Computed values

1. AlCu4Sr2Si3 in P-4m2, no. 115: DFT (r2SCAN) average Bader volume of Sr 17.2 Å³, average Bader volume of Cu 17.3 Å³, average Bader volume of Al 11.1 Å³, average Bader volume of Si 20.1 Å³
2. Ir3TcNp2P4 in P-4m2, no. 115: DFT (r2SCAN) average Bader volume of Np 19.1 Å³, average Bader volume of Tc 15.8 Å³, average Bader volume of Ir 18.2 Å³, average Bader volume of P 14.0 Å³
3. BeHg4Se5 in I-4, no. 82: r2SCAN+rVV10 average Bader volume of Hg 26.3 Å³, average Bader volume of Be 2.4 Å³, average Bader volume of Se 30.4 Å³
4. Ag2Au5Al in Pbam: DFT (r2SCAN) average Bader volume of Ag 15.3 Å³, average Bader volume of Au 20.0 Å³, average Bader volume of Al 6.7 Å³
5. LaAsO4 (lanthanum orthoarsenate) in I41/a, no. 88: DFT (r2SCAN) average Bader volume of La 17.7 Å³, average Bader volume of As 7.1 Å³, average Bader volume of O 13.8 Å³
6. InBaGe in P63/mmc, no. 194: DFT (r2SCAN) average Bader volume of Ba 29.9 Å³, average Bader volume of In 31.0 Å³, average Bader volume of Ge 33.7 Å³
7. RuMoNb3 in Cmcm, no. 63: DFT (r2SCAN) average Bader volume of Nb 15.1 Å³, average Bader volume of Mo 17.8 Å³, average Bader volume of Ru 19.6 Å³
8. NiSnO3 in R3c: r2SCAN+U average Bader volume of Ni 9.0 Å³, average Bader volume of Sn 10.1 Å³, average Bader volume of O 12.0 Å³
9. Al9Ni4Sc11 in Cmmm, no. 65: DFT (r2SCAN) average Bader volume of Sc 11.9 Å³, average Bader volume of Ni 21.1 Å³, average Bader volume of Al 23.8 Å³
10. VRhGa in P-62m: DFT (r2SCAN) average Bader volume of V 10.4 Å³, average Bader volume of Rh 17.8 Å³, average Bader volume of Ga 13.5 Å³
11. NpAuKTe3 in Cmcm, no. 63: r2SCAN+rVV10 average Bader volume of K 21.7 Å³, average Bader volume of Au 26.0 Å³, average Bader volume of Np 21.7 Å³, average Bader volume of Te 40.6 Å³
12. C6H8N6 in C2/c, no. 15: r2SCAN+rVV10 average Bader volume of C 7.9 Å³, average Bader volume of H 5.8 Å³, average Bader volume of N 13.0 Å³
13. Cu6RhF12 in R-3: r2SCAN+U average Bader volume of Cu 10.7 Å³, average Bader volume of Rh 12.0 Å³, average Bader volume of F 12.2 Å³
14. Rh4SbAs3 in Pm, no. 6: DFT (r2SCAN) average Bader volume of Rh 16.0 Å³, average Bader volume of Sb 18.5 Å³, average Bader volume of As 16.3 Å³
15. MoY2O5 in Pnma, no. 62: r2SCAN+U average Bader volume of Y 11.6 Å³, average Bader volume of Mo 10.4 Å³, average Bader volume of O 11.5 Å³
16. ZnCs6S4 in P63mc, no. 186: r2SCAN+rVV10 average Bader volume of Cs 37.7 Å³, average Bader volume of Zn 13.8 Å³, average Bader volume of S 36.0 Å³